regular O atom near the interface of SiO2 on Si0.75Ge0.25(001) strained to Si, 0.3 Å into the Si0.75Ge0.25 from interface 1, total charge +1, reaction: H in a bond of the channel → H on the interface's O
functional: HSE06 + transition-state theory with a kT/h prefactor
remark: one path at one site in one model; more than one step, with one saddle converged; not checked against measurements
log10 of the zero-point-energy-corrected forward reaction frequency in Hz (s⁻¹) at 125 °C: -7.2
log10 of the zero-point-energy-corrected forward reaction frequency in Hz (s⁻¹) at 400 °C: 1.3
log10 of the ZPE-corrected reverse rate constant in s⁻¹ at 125 °C: -4.0
log10 of the ZPE-corrected reverse rate constant in s⁻¹ at 400 °C: 3.2

molybdenum disilicide (MoSi₂) [I4/mmm, #139], Pᵢ, 1 bar P2 atmosphere, in the absence of compound formation
functional: r2SCAN+rVV10 on rescaled r2SCAN geometries
remark: not checked against measurements
log10 of the equilibrium concentration of dissolved P in atoms per host atom at 100 °C: -67.3
log10 of the equilibrium concentration of dissolved P in atoms per host atom at 400 °C: -39.3
log10 of the equilibrium concentration of dissolved P in atoms per host atom at 800 °C: -26.3

O vacancy with added H near the amorphous Hf₀.₅Zr₀.₅O₂/amorphous SiO₂ interface, 0.3 Å from interface 1 on the amorphous Hf₀.₅Zr₀.₅O₂ side
functional: DFT-HSE06
remark: one site in one model; includes a wider rearrangement of the stack; its depth differs with its charge; not checked against measurements
hydrogen binding energy with respect to interstitial H 4.0 Å into amorphous SiO₂ (positive = bound), Fermi level at the conduction-band minimum of amorphous Hf₀.₅Zr₀.₅O₂: 1.73 eV

β-silicon nitride, Pd_{Si}, charge 0, spin 1, about C1 symmetry, nucleus: Pd with 4 N at 1.88 to 2.05 Å, part of the defect and with the most spin
functional: r2SCAN on HSE06 geometries
remark: the ground state is unsure
N↑ − N↓ in the atom's Voronoi cell: 0.817 electrons

amorphous ternary oxide containing indium and zinc in a mole ratio of 1 to 5, O atom (bonded to 4 Zn; 3.36 Å from the defect) at an O vacancy (charge 0; the missing O was bonded to 4 Zn; nearest metals Zn at 1.7 Å, Zn at 1.8 Å, Zn at 1.9 Å, Zn at 2.1 Å and Zn at 3.2 Å)
functional: LAK on r2SCAN geometries
remark: such values missed their lab check; a learned potential made the glass; it may ionize in a larger cell
¹⁷O quadrupole coupling constant (C_Q): 2.80 MHz

NO on OH/H-terminated Ge(100)-(2×1), one of each per dimer, with the OH groups all on one side of the dimer row, adsorbed without dissociation, 0.78/nm²
functional: HSE06-D3//r2SCAN+rVV10
remark: not checked against measurements; at best metastable, as a reacted form is lower in r2SCAN+rVV10
ΔE_ads (negative means binding): -0.19 eV

rhombohedral lanthanum aluminate [R3̄c, #167], N_{O}, μ_tot(q = +1) = 2 μB, μ_tot(q = 0) = 1 μB
functional: DFT-r2SCAN
remark: one charge is never the lowest (negative U); the spin is unsure; this method missed its lab check
(+/0) charge transition level above the VBM: 0.63 eV
(+/0) charge transition level below the CBM: 3.76 eV

copper (Cu) [Fm3̄m, #225], ordered substitutional alloy with Sc occupying 1/16 of the Cu sites, neutral Cu₁₅Sc cell of space group Im-3m, uniaxial tension along [110], other stress components relaxed
functional: DFT-r2SCAN
bond length d of the most stretched Cu–Cu pair at a tensile strain of 6.2%: 2.715 Å
bond length d of the most stretched Cu–Cu pair at a tensile strain of 7.5%: 2.759 Å
bond length d of the most stretched Cu–Cu pair at a tensile strain of 10%: 2.845 Å

the gas-phase ligand exchange ReF6 + BCl3 → ReClF5 + BCl2F
functional: CCSD(T)//ωB97X-D3(BJ)
remark: not checked against measurements; strong spin-orbit coupling is left out
molar reaction enthalpy Δ_rH at T = 298 K: -58.0 kJ mol⁻¹

arsenic triselenide (As₂Se₃) [C2/m, #12], Ca_{As}, 4i lattice site bonded to 6 Se, mean bond length 2.68 Å, formation energies referenced to the elements in their standard phases
functional: DFT-HSE06
remark: not checked against measurements
formation energy with the Fermi level at midgap: -3.65 eV
thermodynamically stable charge state at E_F = E_VBM + E_g/2: -1 e
defect formation energy of the -1 charge state for E_F at the valence band edge: -3.14 eV

Sb_6/(2×1)-O/W(110) (θ_O = 0.5 ML, O at 3-fold hollow sites), lowest-energy flat-lying configuration
functional: r2SCAN+rVV10
remark: the flat form isn't level
minimum Sb–Sb distance within the cluster: 2.87 Å
shortest bond length to surface O: 2.13 Å
net Bader charge of the cluster: 0.25 e
μ_spin(cluster), Hirshfeld: 0.0 μB
cluster/support interaction energy with the isolated cluster kept at its adsorbed geometry (positive for attraction): 11.08 eV

clean (010) surface of β-Ga₂O₃, C atom (bonded to 3 H and N; one of 8 alike) of intact adsorbed Hf(NMe2)4, adsorbate coverage of 0.73 per nm²
functional: r2SCAN ΔSCF on r2SCAN+rVV10 geometries
remark: its lab check passed, but had no case like this; the surface is metastable, as it has a lower form; partly dissociated, with a bond stretched by over 18%; a bond of the surface opens
C 1s binding energy (referenced to the vacuum level of the adsorbate-free surface, calibrated to one measured line): 291.41 eV